Computed values

## Hg16Cd16O31Te (Cm)
DFT-r2SCAN results
energy of formation: -0.81 eV per atom

## In6PtGe2O9 (Fm-3m, #225)
r2SCAN+rVV10 results
energy of formation: -1.67 eV per atom